formula; system; functional; mean Mn–O bond length to the ligand's carbonyl group [Å]; mean Mn–O(hydroxido) bond length [Å]; average Mn–OH₂ bond length [Å]; hydrogen-bond number N_HB (donor: solute, acceptor: outer waters); number of H-bonds accepted by the solute from the outer waters
aqueous [Mn(C5H7O2)(OH)(H2O)3]; "octahedral, sextet, ligand bound by 2 carbonyl O; ligand, in any protonation state: acetylacetonate"; B3LYP-D4/C-PCM with 12 explicit outer waters; 2.166; 2.108; 2.287; 6; 6